Computed values

formula & case & theory & d_min(C_ads-Ti_surf) [Å] \\
\hline
CO2 adsorbed on bare Ti(0001) & coverage 0.84 per nm², intact & vdW-DF2 & 2.15 \\